DFT results

H-terminated Si(100)-(2×1) (initially one H per dimer atom) with 3.4 H atoms per nm² replaced by F, recoil ejection of SiF from the surface, SiF group with 3 Si–Si bonds to the solid and its Si at 1.51 Å below the outermost atom, launched as a whole along the outward normal, 1.18 nm² surface cell, T = 0 K | r²SCAN molecular dynamics (remark: not checked against measurements) | estimated outward kinetic energy of the ejected SiF after a recoil of 8.689 eV: 0.32 eV | estimated outward kinetic energy of the ejected SiF after a recoil of 9.254 eV: 1.13 eV